crystal & case & method & remark & Arrhenius activation energy E_a,des for desorption of the intact molecule, T = 400 °C [eV] & log10 of the rate constant for non-dissociative desorption in s⁻¹ at 250 °C & log10 of the rate constant for non-dissociative desorption in s⁻¹ at 400 °C & log10 of the rate constant for non-dissociative desorption in s⁻¹ at 550 °C \\
\hline
amorphous HfO2 with 6.7 × 10¹⁴ F atoms/cm² & MoCl5 adsorbed on a full inhibitor layer of (dimethylamino)trimethylsilane (bound by SiMe3(NMe2) + F* → C2H6N* + SiC3H9F; 2.5 per nm²), cell footprint 1.19 nm² & transition-state theory on rev-vdW-DF2//r²SCAN+rVV10 & not checked against measurements; one patch of a glass that a learned potential made; the slab has a lower form; with estimated vibrations & 0.64 & 10.3 & 11.8 & 12.6 \\